| compound | space group | method | result |
|---|---|---|---|
| Sr7CaIr2O12 | R32, No. 155 | r²SCAN | field gradient Vzz (Ca) -5.65 ×10²¹ V/m²; field gradient's asymmetry (Ca) 0.07; quadrupole coupling size (Ca) 5.57 MHz; highest NQR line (Ca) 1.19 MHz |
| Zr2VPt9 | P4/mmm, No. 123 | r²SCAN | field gradient Vzz (Zr) -0.14 ×10²¹ V/m²; field gradient's asymmetry (Zr) 0.00; quadrupole coupling size (Zr) 0.611 MHz; highest NQR line (Zr) 0.183 MHz; field gradient Vzz (V) 0.62 ×10²¹ V/m²; field gradient's asymmetry (V) 0.00 |
| HfZrO4 (hafnium zirconate) | I4_1/a, No. 88 | r²SCAN | field gradient Vzz (Hf) 15.1 ×10²¹ V/m²; field gradient's asymmetry (Hf) 0.00; quadrupole coupling size (Hf) 1232 MHz; highest NQR line (Hf) 264 MHz; field gradient Vzz (Zr) 6.11 ×10²¹ V/m²; field gradient's asymmetry (Zr) 0.00 |
| K2TcI4Cl2 | C2/m, No. 12 | r2SCAN+rVV10 | field gradient Vzz (K) -0.79 ×10²¹ V/m²; field gradient's asymmetry (K) 0.32; quadrupole coupling size (K) 1.15 MHz; highest NQR line (K) 0.582 MHz; field gradient Vzz (Tc) -5.35 ×10²¹ V/m²; field gradient's asymmetry (Tc) 0.03 |
| NaSrZn2F8 | I-4, No. 82 | r²SCAN | field gradient Vzz (Na) 0.19 ×10²¹ V/m²; field gradient's asymmetry (Na) 0.00; quadrupole coupling size (Na) 0.489 MHz; highest NQR line (Na) 0.245 MHz; field gradient Vzz (Sr) 0.77 ×10²¹ V/m²; field gradient's asymmetry (Sr) 0.00 |
| AcAs2O6Cl | C2/c, No. 15 | r²SCAN | field gradient Vzz (Cl) -3.16 ×10²¹ V/m²; field gradient's asymmetry (Cl) 0.32; quadrupole coupling size (Cl) 6.25 MHz; highest NQR line (Cl) 3.18 MHz |
| Co2GeO3 | P-1 | r2SCAN+U | field gradient Vzz (Ge) -18.2 ×10²¹ V/m²; field gradient's asymmetry (Ge) 0.42; quadrupole coupling size (Ge) 86.1 MHz; highest NQR line (Ge) 14.1 MHz |
| SrNiIrZn | R3m, No. 160 | r²SCAN | field gradient Vzz (Sr) -8.92 ×10²¹ V/m²; field gradient's asymmetry (Sr) 0.00; quadrupole coupling size (Sr) 65.8 MHz; highest NQR line (Sr) 11.0 MHz; field gradient Vzz (Ni) -7.48 ×10²¹ V/m²; field gradient's asymmetry (Ni) 0.00 |
| BaNdCo2O5 | P4/mmm | r2SCAN+U | field gradient Vzz (Ba) 8.36 ×10²¹ V/m²; field gradient's asymmetry (Ba) 0.01; quadrupole coupling size (Ba) 47.7 MHz; highest NQR line (Ba) 23.9 MHz; field gradient Vzz (Co) 4.91 ×10²¹ V/m²; field gradient's asymmetry (Co) 0.05 |
| MgZnTe2 | P-4m2, No. 115 | r2SCAN+rVV10 | field gradient Vzz (Mg) -0.35 ×10²¹ V/m²; field gradient's asymmetry (Mg) 0.00; quadrupole coupling size (Mg) 1.70 MHz; highest NQR line (Mg) 0.511 MHz; field gradient Vzz (Zn) 0.63 ×10²¹ V/m²; field gradient's asymmetry (Zn) 0.00 |
| Sr2TiNbO6 | C2/m, No. 12 | r2SCAN+U | field gradient Vzz (Sr) -1.18 ×10²¹ V/m²; field gradient's asymmetry (Sr) 0.44; quadrupole coupling size (Sr) 8.71 MHz; highest NQR line (Sr) 1.43 MHz; field gradient Vzz (Ti) -0.10 ×10²¹ V/m²; field gradient's asymmetry (Ti) 0.56 |
| La3Al2RhO9 | P-3m1, No. 164 | r²SCAN | field gradient Vzz (Al) 0.094 ×10²¹ V/m²; field gradient's asymmetry (Al) 0.00; quadrupole coupling size (Al) 0.335 MHz; highest NQR line (Al) 0.100 MHz; field gradient Vzz (Rh) 0.47 ×10²¹ V/m²; field gradient's asymmetry (Rh) 0.00 |